First-principles data

1. rhombohedral ZrInTe₂ in R3̄m: r²SCAN+rVV10 bulk elastic modulus 39 GPa
2. monoclinic AlMn₂BiPbO₈ in Cm: r²SCAN+U+rVV10 bulk elastic modulus 94 GPa
3. monoclinic CrGa₃O₆ in P2₁/m: r²SCAN+U bulk elastic modulus 183 GPa
4. trigonal CaBaTe₂ in P3̄m1: r²SCAN+rVV10 bulk elastic modulus 36 GPa
5. orthorhombic Mn₂SrBaO₅ in Pbam: r²SCAN+U bulk elastic modulus 120 GPa
6. monoclinic CoGe in C2/m: DFT-r2SCAN bulk elastic modulus 169 GPa
7. tetragonal VCd₂₈Li₃Se₃₂ in P4̄2m: DFT-r2SCAN bulk elastic modulus 44 GPa
8. tetragonal Zn₂Mg₉As₄Te₅ in I4̄m2: r²SCAN+rVV10 bulk elastic modulus 46 GPa